DFT results

Q: What does r2SCAN, against HSE06's band edges give for the P_Se defect in CdBeSe2 [I-42d]?
A: The P acceptor level above the valence band maximum is 0.81 eV and the distance of the deepest charge transition level from the closer band edge is 0.81 eV.